Computed values

- slab model of the antipolar orthorhombic Pbca ZrO2 (001) surface (free-standing, 6 cation layers), indexing cell: 10.1 × 5.3 × 5.1 Å, surfaces: bare, defects per 53 Å² cell: 1 Sr_Zr and 1 V_O, dopant position: second cation layer: LDA on r2SCAN+rVV10 geometries (remark: the same calculation in r2SCAN+rVV10 missed its lab check; includes a lasting rearrangement of the host; the doped film is only metastable with the dopants in the middle; includes a rearrangement of a face with the dopants in the middle) segregation energy relative to the film centre, negative if favourable -1.064 eV per Sr